Calculated properties

4H-silicon carbide, magnesium-magnesium pair (Mg_Si–Mg_Si), 4H polytype, charge -1, spin 3/2, on the hexagonal site of Si and the quasi-cubic site of Si, about C1 symmetry, nucleus: C with 3 Si at 1.82 to 1.84 Å and 1 Mg at 2.09 Å, 3.24 Å from the atom with the most spin; r2SCAN on HSE06 geometries (remark: in a test radical the isotropic part was over 25% off the all-electron value); A_iso(¹³C): 10.3 MHz; dipolar part of the ¹³C hyperfine interaction, (A∥ − A_iso)/2: 3.84 MHz
cubic diamond (carbon), silicon-boron pair (Si_C–B_C), charge 0, spin 1/2, about C3v symmetry, nucleus: C with 4 C at 1.53 to 1.54 Å, 4.8 Å from the atom with the most spin, mean of 3 alike; PBEsol on HSE06 geometries; A_iso(¹³C): 2.72 MHz; dipolar part of the ¹³C hyperfine interaction, (A∥ − A_iso)/2: 1.07 MHz; Voronoi atomic spin population ρ: 0.007 electrons